DFT results

Task: estimate the PBEsol result for Sc3TiIr4 [P4/mmm] (remark: doubtful).
Answer: electron-phonon coupling constant λ 0.281

Q: What does MACE-MPA-0 (machine-learned potential) give for GaAlBP₃ [Imm2, orthorhombic]?
A: The volume is 17 Å³ per atom.

Q: What does r2SCAN give for CsRb2RhF6 [R-3]?
A: The static dielectric constant is 5.

Task: estimate the PET-OMat-S (machine-learned potential) result for KIn₃As₂Te₂ [P4̄m2, tetragonal].
Answer: formation energy -0.4 eV per atom

Task: estimate the r2SCAN result for FeAuF₆ [R3̄, rhombohedral] (+1.6% (101̄0) biaxial strain, out-of-plane dimension fixed) (remark: without LO-TO splitting).
Answer: highest zone-center phonon frequency 508 cm⁻¹

Q: What does r2SCAN+rVV10 give for ordered ReSSe₀.₅Te₀.₅ [P3m1, trigonal]?
A: The formation energy is -0.1 eV per atom.

Q: What does r2SCAN+rVV10 give for VWS₂Te₂ [P3m1, trigonal] (fixed NbWS₂Te₂ cell)?
A: The mean distance to the nearest neighbour is 2.514 Å and the mean distance from the V site to its 3 nearest neighbours is 2.372 Å.

Task: estimate the PBEsol result for rutile-type RuO₂ (+3% (110) biaxial strain, out-of-plane dimension fixed).
Answer: density of states within about 0.2 eV of the Fermi level 0.634 states/eV per atom, energy relative to the unstrained cell 40.61 meV/atom and mean in-plane stress, positive in tension 19.45 GPa

Task: estimate the HSE06 result for Ga₄NP₂Sb [P3m1, trigonal] (under uniaxial strain of +2% in the [11̄00] direction, other dimensions fixed).
Answer: density of states within about 0.2 eV of the Fermi level 0.074 states/eV per atom, energy relative to the unstrained cell 2.806 meV/atom and uniaxial stress, positive in tension 2.098 GPa

Q: What does rSCAN give for MAX-phase Mn₂GaC (remark: doubtful: it includes the strain energy of another functional's geometry)?
A: The formation energy is -0.2 eV per atom.

Experiment gives GaN (P63mc) at ambient pressure a density of 6.15 g/cm³ (298 K).
Task: estimate the r2SCAN result for GaN [R3m, rhombohedral] (pressure: 2.5 GPa).
Answer: lattice constant a 3.168 Å, lattice constant c 38.76 Å, density 6.189 g/cm³, mean distance to the nearest neighbour 1.939 Å, shortest distance from Ga to its first shell of neighbours 1.938 Å and longest distance from Ga to its first shell of neighbours 1.942 Å

Task: estimate the MS-B86bl result for Ti₂Ru₃Al [P4/mmm, tetragonal] (+3.6% (001) biaxial strain, out-of-plane dimension fixed).
Answer: computed band gap 0.0 eV